Computed values

compound & symmetry & case & theory & remark & result \\
\hline
tetragonal MgZn$_{2}$Se$_{3}$ & I$\bar{4}$m2, tetragonal & - & MS2 & doubtful: it includes the strain energy of another functional's geometry & heat of formation -0.9 eV atom⁻¹ \\
fcc zirconium & - & - & PET-OMAD-S (machine-learned potential) & - & energy relative to hcp 29.58 meV atom⁻¹ \\
ZrSiC2 & R3m & - & r2SCAN & doubtful: it includes the strain energy of another functional's geometry & heat of formation -0.1 eV atom⁻¹ \\
B2 ScAg & - & 5 GPa & PBEsol & - & mean density of states in a window of roughly ±0.2 eV centred on E$_{F}$ 0.813 states/eV per atom; Fermi-surface average of v$_{F}$ 4.545 10⁵ m/s; intraband plasma frequency ω$_{p}$ (isotropic average) 5.172 eV; ⟨ρλ⟩ (orientational average) 9.710 10⁻¹⁶ Ω m² \\
tetragonal PbZnSe$_{2}$ & P$\bar{4}$m2, tetragonal & constrained to the CdZnSe$_{2}$ lattice & LDA & without LO-TO splitting & highest-frequency Γ mode without LO–TO splitting 274 1/cm \\
tetragonal SnH$_{2}$ & I4/mmm, tetragonal & - & LDA & - & compression modulus 56 GPa \\
cubic titanium dichloride & Fm$\bar{3}$m, cubic & - & CHGNet 0.3.0 (machine-learned potential) & - & volume 20 Å3/atom \\
TaSiC2 & P-4m2 & - & MACE-MPA-0 (machine-learned potential) & without LO-TO splitting & highest-frequency Γ mode without LO–TO splitting 564 1/cm \\
rhombohedral Ti$_{2}$CAs & R$\bar{3}$m, rhombohedral & - & PBEsol & without LO-TO splitting & highest-frequency Γ mode without LO–TO splitting 597 1/cm \\
trigonal BaAlSiH & P3m1, trigonal & -0.8% uniaxial deformation along [0001] & GW (G0W0 from PBE) & - & theoretical E$_{g}$^dir 1.627 eV \\
tetragonal InAlP$_{2}$ & P$\bar{4}$m2, tetragonal & -0.8% uniaxial deformation along [110] & PBE & - & volume 23 Å3/atom \\
cubic Mo$_{3}$Ag & Pm$\bar{3}$m, cubic & - & PBEsol & - & density 10.68 g/cm3; mean nearest-neighbour (NN) spacing 2.791 Å; unit cell dimension a 3.948 Å; mean bond length between the Mo site and its 12 nearest neighbours 2.791 Å \\